Simulation summary

Formula, Case, Method, Mean in-plane Young's modulus of the sheet [N/m]
Ge2SSe, 2D sheet, LDA, 42.73
MoSSe, 2D sheet, PBEsol, 123.9
Bi2Se2Te, 2D sheet, PET-OMAD-S (machine-learned potential), 38.47
InSbSeTe2, 2D sheet, PBEsol, 42.94
Cd2SSe, 2D sheet, SevenNet-0 (machine-learned potential), 59.87
lead sulfide, 2D sheet, PBEsol, 55.12
SSeTi, 2D sheet, GFN1-xTB (tight binding), 40.89
indium(III) telluride, 2D sheet, PBE, 52.26
gallium selenide, 2D sheet, LDA, 75.94
boron antimonide, 2D sheet, PBEsol, 88.95
Se2SiTa2, 2D sheet, PET-OMAD-S (machine-learned potential), 69.09
MoTe2, sheet, PET-OMAD-S (machine-learned potential), 88.80